Computed values

Compound  System  Theory  Remark  Intrinsic activation barrier (referenced to the adsorbed reactants) [eV]  E<sub>TS</sub> (relative to separated reactants) [eV]
α-quartz SiO2(10-10) with 7.6 vicinal silanols per nm²  etch step (*O)SiF3 + HF(g) → *OH + SiF4(g) (HF breaking the last Si-O back bond, with a neighbouring group of the surface as the proton's relay; once the site has reacted with 2 HF), 1.31 nm² cell  r²SCAN+rVV10  this method missed its lab check on barriers; a higher saddle may lie on the way; other bonds change too; the saddle covers only a later part of the step  0.63  -0.03